DFT results

With DFT (r2SCAN), we obtain for a gadolinium-on-zirconium substitution in t-ZrO2 (remark: this charge state isn't settled) a Bader charge of the Gd atom (defect charge +1) of 2.21 e. With harmonic transition-state theory on RPBE//rev-vdW-DF2, we obtain for Ru(PF2)2(PF3)* dissociation into Ru(PF2)2* and PF3* on Ru(0001) a log10 of the backward rate constant in s⁻¹ (300 °C, per site at unit coverages) of 7.9. With PBE0-D3(BJ)//ωB97X-D3(BJ), we obtain for the gas-phase electron–AsH2(NH2) collision process yielding the AsH(NH2)⁺ fragment ion, a neutral H atom and 2 free electrons (remark: not checked against measurements) a thermochemical threshold energy at 0 K of 10.24 eV. Calculations on an O atom (of a hydroxyl; neighbours In at 2.13 Å (which has 4 O), In at 2.25 Å (6 O), In at 2.40 Å (6 O); H at 0.978 Å; 0.98 Å from the defect) at an O vacancy holding two H (charge +2; as one H on metal and a hydroxyl; the missing O was bonded to 2 In and 2 Zn; nearest metals In at 1.9 Å, In at 2.1 Å, Zn at 2.4 Å, Zn at 3.1 Å and Ga at 3.6 Å) in low-density amorphous InGaZnO4 (5.53 g/cm³) with LAK ΔSCF on r2SCAN geometries (remark: a learned potential made the glass; without the cell's charged background, about 0.2 eV higher per unit of positive charge) yield a core-level O 1s binding-energy shift (relative to its element's mean in the defect-free film) of 1.88 eV. Calculations on the band of the bend of OH bonded to Si (mixed with the motion of the slab's own bonds; Si-O stretch of OH bonded to Si; the higher in wavenumber of 2 such; 4 modes per cell) at the reacting site before the step O-H* + Hf(OMe)4 → O-Hf(OMe)3* + MeOH on α-cristobalite SiO2(101) surface with 4.9 single silanol groups per nm² (simulation cell of 1.6 nm²) with rev-vdW-DF2 (remark: such values missed their lab check in r2SCAN+rVV10) yield a harmonic wavenumber (intensity-weighted mean) of 963 cm-1. Calculations on stage-1 RbC8 (relaxed using the r2SCAN functional, a the shortest axis and c the longest) with r2SCAN + SOC + Boltzmann transport with a constant relaxation time (remark: the same calculation in r2SCAN missed its lab check on Hall coefficients for a constant mean free path; so anisotropic that a polycrystal's value can lie far from the mean) yield an ordinary weak-field Hall coefficient at 295 K (negative if electron-like) (field along a) of -7.13 ×10⁻¹⁰ m³/C, an ordinary weak-field Hall coefficient at 295 K (negative if electron-like) (field along b) of 3.57 ×10⁻¹⁰ m³/C, an ordinary weak-field Hall coefficient at 295 K (negative if electron-like) (field along c) of 2.70 ×10⁻¹⁰ m³/C and an ordinary weak-field Hall coefficient at 295 K (negative if electron-like) (averaged over directions) of -0.288 ×10⁻¹⁰ m³/C. With rev-vdW-DF2, we obtain for CH3CHC(ads) on RuAl(100) with Al termination a net Bader charge on the adsorbate of -1.47 e, a work function change on adsorption (one adsorbate per 1.07 nm²) of 0.01 eV and a highest harmonic wavenumber of the adsorbate of 3007 cm-1. Calculations on a lithium-on-aluminum substitution in α-Al2O3 (ground-state structure at each charge state q) with HSEsol (remark: not checked against measurements) yield a transition level above valence band (-1/-2) of 1.42 eV, a pressure coefficient of the transition level's height above the valence band (-1/-2) of 3 meV/GPa and a pressure coefficient of the transition level's depth below the conduction band (-1/-2) of 47 meV/GPa. With hybrid DFT (HSE06), we obtain for a gallium vacancy defect adjacent to fluorine at an interstitial site in Ga1 N1 (charge -1, spin 1/2, about C1 symmetry, nucleus: Ga with 4 N at 1.93 to 1.95 Å, 1.93 Å from the atom with the most spin) (remark: the isotropic part lacks core polarization) a principal ⁶⁹Ga hyperfine value (smallest in size) of -89.7 MHz, a principal ⁶⁹Ga hyperfine value (middle in size) of -97.4 MHz and a principal ⁶⁹Ga hyperfine value (largest in size) of -102 MHz. Calculations on gaseous GeMe(NH2)2 (name: diamido(methyl)germanium) with ωB97M-V//ωB97X-D3(BJ) yield a Ge 4p share of the orbital emptied by vertical ionization of 37 %, a N 2p share of the orbital emptied by vertical ionization of 29 %, a Ge 4s share of the orbital emptied by vertical ionization of 17 %, a C 2p share of the orbital emptied by vertical ionization of 7 %, a share of the orbital emptied by vertical ionization that lies outside the free atoms' occupied shells of 5 % and a root-mean-square radius of the orbital emptied by vertical ionization of 1.9 Å. With r2SCAN+rVV10//rev-vdW-DF2, we obtain for the Si-terminated TiSi(210) slab with SiCl3N(CH3)2 adsorbed (bulk axes b < c < a) (remark: the same calculation in rev-vdW-DF2 missed its lab check on binding energies) a harmonic free energy of adsorption at 10 Pa (200 °C) of 0.44 eV, a harmonic free energy of adsorption at 10 Pa (300 °C) of 0.70 eV and a harmonic free energy of adsorption at 10 Pa (400 °C) of 0.97 eV. Calculations on the reaction HfCp(OMe)3 → C8H13HfO3* + H* (by C-H scission; HfCp(OMe)3 = (cyclopentadienyl)trimethoxohafnium) on bare molybdenum(110) (1.12 nm² supercell, gas pressure 10 Pa) with transition-state theory on r2SCAN+rVV10 (remark: this method missed its lab check on sticking probabilities) yield a Arrhenius activation energy of the reaction from the adsorbed state (250 °C) of 0.18 eV, a log10 of the prefactor of the reaction from the adsorbed state in s⁻¹ (250 °C) of 12.4, a log10 of the rate constant of the reaction from the adsorbed state in s⁻¹ (250 °C) of 10.7, a log10 of the reverse rate constant in s⁻¹ (250 °C) of 4.9 and a log10 of the reaction probability per collision (250 °C) of 0.0.